Q: What does PBEsol give for InGaPSb in Pmm2?
A: The θD^el is 265.9 K.

Task: estimate the LDA result for rhombohedral AlGa2ScS6 in R3.
Answer: θD^el 394.8 K

Q: What does PBE give for WHfSi2 in P-6m2?
A: The θD^el is 349.3 K.

Q: What does PBE give for orthorhombic In3PAsSb in Imm2?
A: The θD^el is 228.5 K.

Q: What does PBEsol give for orthorhombic NbZrHf2N4 in Cmmm?
A: The θD^el is 571.9 K.

Task: estimate the LDA result for monoclinic ZrSe2 in P21/c.
Answer: θD^el 260.8 K

Task: estimate the PBE result for hexagonal WN in P-6m2 (on the lattice of TaN).
Answer: θD^el 437.6 K

Q: What does GFN1-xTB (tight binding) give for PbSi3C2Ge2 in Cmm2?
A: The θD^el is 376.5 K.

Task: estimate the AM05 result for GaN.
Answer: θD^el 621.6 K
When it is measured, the Debye temperature is 600 K (298 K).

Q: What does PBE give for tetragonal Al2CuRh in P4/mmm?
A: The θD^el is 427.5 K.

Q: What does MACE-MPA-0 (machine-learned potential) give for orthorhombic ordered Mg0.75Zn0.25O in Cmmm?
A: The θD^el is 730.2 K.

Task: estimate the PBEsol result for HfZrN2 in P4/mmm.
Answer: θD^el 573.7 K